Within BLYP, B1 TiC is found to have a mean density of states in a window of roughly ±0.2 eV centred on EF of 0.151 states/eV per atom and a mean magnitude of the group velocity on the Fermi surface of 5.586 10⁵ m/s. ReSTe (F-43m) was studied in DFT (PBE), where its heat of formation equals -0.4 eV per atom. In the lab, ZnSe (F-43m) shows a formation enthalpy of -163.2 kJ/mol (298 K). Within revPBE+D3(BJ), wurtzite ZnSe (No. 186) (remark: doubtful: it includes the strain energy of another functional's geometry) is found to have a heat of formation of -0.6 eV per atom. TiWC (P3m1) was studied in DFT (PBEsol), where its cell length a equals 2.983 Å, its lattice parameter c equals 4.793 Å, its density ρ equals 10.96 g/cm^3, its mean NN distance equals 2.105 Å and its min. internuclear distance equals 2.099 Å. Experiment gives bulk KI (Fm-3m) a band gap of 6.34 eV. Within PBE0@PBE, a B2 KI(110) slab (d_slab = 12.3 Å) is found to have a calculated Eg (direct) of 4.686 eV. a Co2ZrSi2(100) slab (No. 139) (d_slab = 3.7 Å) was studied in DFT (PBEsol), where its surface energy equals 2.7 J/m^2. Within WC, the (110) surface of LaTaN2O (Fmmm) (11.2 Å film) is found to have an E_vac − E_CBM of 3.5 eV. Within r²SCAN+rVV10, a two-dimensional crystal of SnPtS2Se2 (No. 10) (layer count 2) is found to have a calculated Eg (direct) of 1.272 eV.